Computed values

When carbon on the nitrogen site complexed with phosphorus on the silicon site in sinoite (Si2N2O) (charge -1, spin 1/2, about C1 symmetry, nucleus: O with 2 Si at 1.60 to 1.62 Å, 3.87 Å from the atom with the most spin) is calculated with PBEsol on HSE06 geometries (remark: this charge is never the stable one), the isotropic ¹⁷O hyperfine coupling a is -8.53 MHz, the axial ¹⁷O hyperfine coupling b (A∥ = a + 2b) is -0.61 MHz, the quadrupole coupling eQVzz/h of ¹⁷O is -4.92 MHz and the net spin on the atom (in its Voronoi cell) is 0.008 electrons.
We ran ωB97M-V/SMD//B3LYP-D4 on the oxidation of the Ge–H bond in the Ge cluster model Ge(GeH3)3-H by H2SO5 in aqueous solution (3 extra explicit H2O, preassociated etchant at 1 mol/L, concerted oxidation) (remark: this method missed its lab check) and found that its Gibbs energy of the reactant complex relative to the separated reactants (25 °C) is 26.7 kJ/mol and its Gibbs energy of the product complex relative to the separated reactants (25 °C) is -368.4 kJ/mol.
We ran DD-r2SCAN on Cl on O's site in Cu2O (space group Pn-3m) (net spin 1 μB at charge 0 and 0 μB at charge -1, in a metastable form at charge -1) (remark: it has rearranged away from the named sites; one charge is never the lowest (negative U); such values missed their lab check) and found that its vertical emission energy if radiative (electron capture at charge 0) is 0.47 eV, its vertical photoionization energy (electron release from charge -1) is 0.98 eV, its vertical emission energy if radiative (hole capture at charge -1) is 1.16 eV and its vertical photoionization energy (hole release from charge 0) is 1.68 eV.
When H_i in a-In-Ge-O (In:Ge = 5:1) is calculated with HISS (remark: a learned potential made the glass; leaves out levels buried in the valence band), the standard deviation over sites of the filled Kohn-Sham level of H (charge -1) is 0.20 eV.
We ran rev-vdW-DF2 on CH2CH2I on Br-precovered Mo(110) (5.3 Br/nm²) (1.12 nm² surface supercell) (remark: the layer rearranges into a higher form than its reference, and a lower one may exist; an adsorbed state may be short-lived) and found that its shortest bond from adsorbate C to surface Mo is 2.33 Å, its shortest bond from adsorbate H to surface Mo is 2.10 Å, its shortest bond from adsorbate I to surface Mo is 2.73 Å, its longest C-H bond length within the adsorbate is 1.14 Å, its C-C bond length within the adsorbate is 1.51 Å and its C-I bond length within the adsorbate is 2.26 Å.
When a Si vacancy near the interface of nitrided SiO2 on the polar faces of 4H-SiC (3.8 Å into the 4H-SiC from interface 2, the C face, (000-1), of 4H-SiC against nitrided SiO2, at a site bonded to 4 C) is calculated with HSE06 (remark: one site in one model; the defect moves or rebonds away from this site; its rebonding leaves an atom further out short of a bond; this method missed its lab check), the isotropic C-13 hyperfine coupling of the atom with the most spin (charge state +1) is 123.3 MHz.
When a recoiling Hf atom in HfO2 (monoclinic baddeleyite structure, axes a < b < c, β = 99°, bonded to 7 O, 192-atom cell at 0 K, kicked along [-1 0.71 -0.52], 22° from pointing at a bonded neighbour, on a line that passes 0.8 Å from the O atom 4.9 Å ahead, one trajectory after a recoil of 32.6 eV) is calculated with r2SCAN molecular dynamics, the distance of the struck atom from its site (at 92.64 fs) is 2.59 Å, the distance of the struck atom from its site (at 139.06 fs) is 2.68 Å, the distance of the struck atom from its site (at 205.8 fs) is 2.41 Å, the distance of the struck atom from its site (at 310.79 fs) is 1.82 Å, the distance of the struck atom from its site (at 464.54 fs) is 0.50 Å and the distance of the struck atom from its site (at 697.03 fs) is 0.38 Å.
We ran r²SCAN on Ga on Al's site next to Si on Al's site in α-Al2O3 (space group R-3c) (charge +1) and found that its Bader charge of O (one atom 2.7 Å from the defect's centre) is -1.61 e, its Bader charge of O (one atom 2.8 Å from the defect's centre) is -1.67 e, its Bader charge of O (one atom 2.9 Å from the defect's centre) is -1.57 e, its Bader charge of O (one atom 3.1 Å from the defect's centre) is -1.67 e, its Bader charge of O (one atom 3.6 Å from the defect's centre, the lower in value of 2 sorts there) is -1.67 e and its Bader charge of O (one atom 3.6 Å from the defect's centre, the higher in value of 2 sorts there) is -1.57 e.
We ran DD-PBE0 on r2SCAN geometries on an excess Rh atom in non-crystalline GeSe (in charge state +1, E_F = (E_VBM + E_CBM)/2, averaged over the most favourable site per cell) (remark: not checked against measurements; a learned potential made the glass) and found that its solution energy (against a free Rh atom) is -6.01 eV.
We ran optB88-vdW//rev-vdW-DF2 on N2H4 on O-precovered Ru(10-15) (8.9 O/nm²) (1.35 nm² surface supercell) (remark: the same calculation in rev-vdW-DF2 missed its lab check on clean surfaces; the layer rearranges into a higher form than its reference, and a lower one may exist; the search may have missed a lower arrangement of the layer) and found that its adsorption energy (negative if bound) is -2.23 eV and its change in adsorption energy from the clean surface (positive if weaker) is -0.23 eV.
When zirconium on the aluminum site in Al2MgO4 spinel (space group Fd-3m, no. 227) is calculated with HSE06 (remark: this method missed its lab check), the highest stable charge is 1 e and the lowest stable charge is -1 e.
When an O atom (bonded to 1 In and 1 Ga; to 2 In and 1 Ga without the defect; 1.60 Å from the defect) at interstitial H (charge -1; as a hydroxyl; nearest metals Ga at 2.3 Å, Ga at 2.5 Å, In at 2.6 Å, In at 3.1 Å and In at 3.2 Å) in amorphous In-Ga-Zn-O (In:Ga:Zn = 3:2:1) is calculated with LAK on r2SCAN geometries (remark: such values missed their lab check; a learned potential made the glass; metals trap two of the electrons, and in HSE06 such forms are almost never as stable as charge +1; includes a lasting rearrangement of the glass), the quadrupole coupling C_Q of ¹⁷O is 4.21 MHz.
We ran DD-PBE0 on HSE06 geometries on C on As's site next to a vacancy of As in zinc-blende GaAs (space group F-43m) (charge -1, spin 1/2, about C1 symmetry, nucleus: Ga with 3 As at 2.50 to 2.61 Å and 1 Ga at 2.84 Å, 3.56 Å from the atom with the most spin) (remark: this charge is never the stable one; the isotropic part lacks core polarization) and found that its isotropic ⁶⁹Ga hyperfine coupling a is 263 MHz and its axial ⁶⁹Ga hyperfine coupling b (A∥ = a + 2b) is 7.73 MHz.
We ran r2SCAN+rVV10 on a supported Sb_5 cluster on a single layer of MoSe2 (best structure from the search, no reaction with the substrate) (remark: this method missed its lab check) and found that its binding energy per atom against isolated adatoms (positive if bound) is 2.01 eV, its energy to detach one atom as an isolated adatom is 1.46 eV, its binding energy per atom against free atoms (positive if bound) is 2.28 eV and its energy to split into adsorbed clusters of 3 and 2 atoms is 2.35 eV.
We ran G0W0@ωB97X-D3(BJ)//ωB97X-D3(BJ) on gaseous Pd(allyl)2 (name: bis(allyl)palladium) (remark: not checked against measurements) and found that its binding energy of occupied level 1 (counted from the highest, with levels of like energy grouped) is 7.7 eV, its binding energy of occupied level 2 (counted from the highest, with levels of like energy grouped) is 8.6 eV, its binding energy of occupied level 3 (counted from the highest, with levels of like energy grouped) is 9.1 eV, its binding energy of occupied level 4 (counted from the highest, with levels of like energy grouped) is 9.4 eV, its binding energy of occupied level 5 (counted from the highest, with levels of like energy grouped) is 9.7 eV and its binding energy of occupied level 6 (counted from the highest, with levels of like energy grouped) is 10.7 eV.
When TS1 (aqueous Sn–O cleavage by HF2⁻, SnF3-OSn(OH)3 cluster model of SnO2) (3 further explicit waters, etchant at 1 mol/L, a path on which the metal first binds the new group; at this point: Sn-F forms and H transfer) is calculated with ωB97M-V/SMD//B3LYP-D4, the Sn-O Wiberg bond order (bond to the leaving group) is 0.54, the intrinsic atomic orbital charge on the central Sn is 2.10 e, the intrinsic atomic orbital charge on the leaving O is -0.85 e and the Sn-F Wiberg bond order (forming bond) is 0.05.